At the r²SCAN level, a free-standing (101) slab, 1.76 nm thick, of ditantalum silicide (I4/mcm) (27 atomic planes, both surfaces ending in Ta 0.34 Å above the adjacent Si plane as cut, current in the [11̄1̄] direction at 300 K, from atomic-sphere projections) shows a share of the ballistic conductance (layer 1 from the top, Ta) of 7.3 %, a share of the ballistic conductance (layer 2 from the top, Si) of 0.9 %, a share of the ballistic conductance (layer 3 from the top, Ta) of 7.0 %, a share of the ballistic conductance (layer 4 from the top, Ta) of 3.9 %, a share of the ballistic conductance (layer 5 from the top, Si) of 0.3 % and a share of the ballistic conductance (layer 6 from the top, Ta) of 5.4 %. According to r²SCAN, a free-standing (010) slab, 1.24 nm thick, of titanium disilicide (Fddd) (shortest axis a, longest axis c, slab of 18 atomic planes terminated by Si on both sides, cut 0.72 Å above the next Ti plane, top face carrying an ordered H layer at 4.9 atoms nm⁻², at 300 K with current in the [100] direction, resolved by projection onto atom-centred spheres) has a share of the ballistic conductance (layer 18 from the top, Si) of 2.5 %. According to r²SCAN, a free-standing 2.95 nm thick (10-11) film of Re (P63/mmc) (28 atomic layers, both faces Re-terminated and cut 0.35 Å above the next layer, 300 K, current along [1-210], by projection on atomic spheres) has a share of the ballistic conductance (layer 7 from the top) of 3.2 %, a share of the ballistic conductance (layer 8 from the top) of 3.0 %, a share of the ballistic conductance (layer 9 from the top) of 3.3 %, a share of the ballistic conductance (layer 10 from the top) of 3.4 %, a share of the ballistic conductance (layer 11 from the top) of 3.2 % and a share of the ballistic conductance (layer 12 from the top) of 3.2 %. According to r²SCAN, a free-standing (101̄0) slab, 0.83 nm thick, of Al₃Ir (P6₃/mmc) (7 atomic planes, both outermost planes Al, [12̄10] transport at 300 K, from projections onto atom-centered spheres) has a share of the ballistic conductance (layer 1 from the top, Al) of 8.1 %, a share of the ballistic conductance (layer 2 from the top, Al/Ir) of 19.7 %, a share of the ballistic conductance (layer 3 from the top, Al/Ir) of 20.2 %, a share of the ballistic conductance (layer 4 from the top, Al) of 3.9 %, a share of the ballistic conductance (layer 5 from the top, Al/Ir) of 20.3 % and a share of the ballistic conductance (layer 6 from the top, Al/Ir) of 19.8 %.